Simulation summary

AsHLiY (space group P4/nmm) by diffusion Monte Carlo on cohesion (with LDA's fixed nodes, against r²SCAN+rVV10) => diffusion Monte Carlo correction to the cohesive energy -0.06 eV/atom
LiSrP (space group P63/mmc) by diffusion Monte Carlo on cohesion (with LDA's fixed nodes, against r²SCAN) => diffusion Monte Carlo correction to the cohesive energy -0.04 eV/atom
AlCa₃N₃ (space group P2₁/c) by diffusion Monte Carlo on cohesion (with LDA's fixed nodes, against r²SCAN) => diffusion Monte Carlo correction to the cohesive energy -0.13 eV/atom
Al4As3P (space group P-43m) by diffusion Monte Carlo on cohesion (with LDA's fixed nodes, against r²SCAN) => diffusion Monte Carlo correction to the cohesive energy -0.02 eV/atom
alpha-AlF₃ by diffusion Monte Carlo on cohesion (with LDA's fixed nodes, against r²SCAN) => diffusion Monte Carlo correction to the cohesive energy 0.04 eV/atom
As₂CaMgSr (space group Cmc2₁) by diffusion Monte Carlo on cohesion (with LDA's fixed nodes, against r²SCAN+rVV10) => diffusion Monte Carlo correction to the cohesive energy -0.30 eV/atom
Ca₃N₂ (space group C2/m) by diffusion Monte Carlo on cohesion (with LDA's fixed nodes, against r²SCAN) => diffusion Monte Carlo correction to the cohesive energy -0.22 eV/atom
Li₂O₄Rb₂Si (space group P-1) by diffusion Monte Carlo on cohesion (with LDA's fixed nodes, against r²SCAN) => diffusion Monte Carlo correction to the cohesive energy 0.07 eV/atom